## interfacial Mg in the Al(111)/Ti-TiN(111) coincidence interface (Ti-terminated TiN), one solute atom per 0.90 nm², matched at 13:12 surface cells, rotated by 16.1°, TiN strained by -1.7% and -1.7%
r2SCAN results
remark: not checked against measurements; an idealized interface, with no sites tried inside the TiN; the fracture surfaces are metastable; the conductor would break within itself first
free-surface segregation energy from a substitutional site in bulk Al (negative if bound) (solute on the TiN fracture surface): -0.45 eV